Simulation summary

Calculations on an isolated Si⁰–Mn⁰ atom pair (lowest electronic state found, relative to the separate atoms) with scalar-relativistic MP2 (remark: not checked against measurements; less sure, as one determinant describes the pair poorly) yield a potential energy of interaction with the atoms 1.1 Å apart of 36.19 eV, a potential energy of interaction with the atoms 1.2 Å apart of 23.93 eV and a potential energy of interaction with the atoms 1.3 Å apart of 15.16 eV.

With scalar-relativistic Hartree-Fock, we obtain for an isolated pair of neutral Cl and Bi atoms (lowest electronic state found, relative to the separate atoms) (remark: not checked against measurements) a potential energy of interaction with the atoms 0.3 Å apart of 8245.1 eV, a potential energy of interaction with the atoms 0.35 Å apart of 5580.8 eV, a potential energy of interaction with the atoms 0.4 Å apart of 3888.9 eV, a potential energy of interaction with the atoms 0.45 Å apart of 2777.1 eV, a potential energy of interaction with the atoms 0.5 Å apart of 2033.7 eV and a potential energy of interaction with the atoms 0.6 Å apart of 1170.9 eV.